First-principles data

Within HSE06 hybrid DFT, orthorhombic ZnLa2BaO5 (Pnma) is found to have a computed min. direct gap of 4.57 eV.
Within r2SCAN meta-GGA, MgPdAl6 (P4/mmm) is found to have a magnetization M of 0.0 Bohr magnetons per atom.